{"formula": "CO adsorbed on Ir(111) precovered with 3.9 C per nm²", "case": "1.03 nm² cell", "xc": "rev-vdW-DF2", "remark": "the search may have missed a lower arrangement of the layer", "adsorbate net charge from Bader charge analysis [e]": -0.07, "work-function difference between the surface with and without the adsorbate [eV]": 0.05, "maximum harmonic vibrational wavenumber of the adsorbate [cm⁻¹]": 2023}
{"formula": "near-interface Ge dangling bond with three Ge back-bonds at GeO2/Ge(001)", "case": "0.9 Å into the Ge from interface 1, total charge 0, reaction: Ge• + HF → Ge-F + H", "xc": "r²SCAN+rVV10", "remark": "one path at one site in one model; may include a change elsewhere in the stack; not checked against measurements", "initial-state energy on the reaction path, measured from the bare neutral dangling bond and isolated HF [eV]": -0.48, "reaction energy from isolated reactants to isolated products [eV]": 1.50}
{"formula": "alpha-quartz SiO2", "sg": "P3221", "case": "Al on Si's site next to B on Si's site, charge -1, spin 1/2, about C1 symmetry, nucleus: Si with 4 O at 1.59 to 1.63 Å, 3.24 Å from the atom with the most spin", "xc": "hybrid DFT (HSE06)", "remark": "HSE06, which gave the structure, may spread the hole too far", "Voronoi spin population of the atom [electrons]": -0.001}
{"formula": "NiSi2", "sg": "Fm-3m", "case": "randomly placed interstitial H atoms, 5.8 per 100 lattice sites", "xc": "DFT (PBEsol)", "g(E_F), electronic density of states per atom at the Fermi level [states/(eV atom)]": 0.27}
{"formula": "amorphous InGaZnO_x (In/Ga/Zn molar ratio 3/1/1)", "case": "O atom (bonded to 2 In and 1 Ga; 3.26 Å from the defect) at an O vacancy holding one H (charge -1; as H on metal; the missing O was bonded to 2 In and 1 Zn; nearest metals Ga at 1.1 Å, Zn at 1.8 Å, Zn at 2.0 Å, In at 3.3 Å and Zn at 3.4 Å)", "xc": "DFT (r2SCAN)", "remark": "such values missed their lab check; a learned potential made the glass; it may ionize in a larger cell; metals trap two of the electrons, and in HSE06 such forms are almost never as stable as charge +1", "C_Q(¹⁷O) [MHz]": -3.67, "asymmetry parameter η of the electric field gradient tensor": 0.69}
{"formula": "beta-Ga2O3", "sg": "C2/m", "case": "Si on Ga's site, on the 4i site with 4 O neighbours at a mean 1.85 Å, with the pure elements as reservoirs", "xc": "rev-vdW-DF2 with HSE06 band edges", "remark": "not checked against measurements", "formation energy (E_F = E_g/2) [eV]": -3.23, "thermodynamically stable charge state at E_F = E_VBM + E_g/2 [e]": 1}
{"formula": "beta-Si3N4", "sg": "P63/m", "case": "Fe on Si's site, charge -1, 5 unpaired electrons, no free-carrier scattering, 1e20 defects/cm³, averaged over directions", "xc": "PBEsol (partly with r²SCAN force constants) + T-matrix and Boltzmann transport", "remark": "the same calculation in r2SCAN missed its lab check on dopants that give free carriers; the defect's scattering is probably a little low; leaves out scattering by the defect's spin or reorientation; this method makes the pure crystal's conductivity far too high", "phonon thermal conductivity at 200 K [W/(m·K)]": 112, "phonon thermal conductivity at 400 K [W/(m·K)]": 61.1, "phonon thermal conductivity at 600 K [W/(m·K)]": 43.2}
{"formula": "gaseous Si(CH3)2(N(CH3)2)(Si(OSiH3)3)", "xc": "ωB97X-D3(BJ)", "permanent electric dipole moment (μ) [D]": 2.24}
{"formula": "an As vacancy near the interface of Al2O3 on cation-terminated In0.5Ga0.5As(001)", "case": "7.9 Å into the In0.5Ga0.5As from interface 2, the lower cation-terminated (001) face of In0.5Ga0.5As against Al2O3, at a site bonded to 2 Ga + 2 In", "xc": "HISS", "remark": "one site in one model; one charge is only metastable; the defect moves or rebonds away from this site; includes a wider rearrangement of the stack; not converged with the cell's size; the same calculation in HSE06 missed its lab check", "ε(-2/-3) − E_VBM, In0.5Ga0.5As [eV]": 1.16}
{"formula": "COH* → OH* + C* on Al-terminated γ-TiAl(110)", "xc": "optB88-vdW//rev-vdW-DF2", "remark": "the same calculation in rev-vdW-DF2 missed its lab check", "activation energy from the adsorbed reactant [eV]": 0.04}
{"formula": "gas-phase electron-impact dissociative ionization Si(CF3)2 + e⁻ → Si(CF3)⁺ (rearranged) + CF3 + 2e⁻", "xc": "PBE0-D3(BJ)//ωB97X-D3(BJ)", "remark": "not checked against measurements", "reaction threshold energy from thermochemistry at 0 K [eV]": 9.56}
{"formula": "indium gallium zinc oxide", "sg": "R3m, #160", "case": "Ga-site Re", "xc": "DD-RSH-CAM", "PL FWHM (300 K, electron capture, initial charge +3) [eV]": 0.74}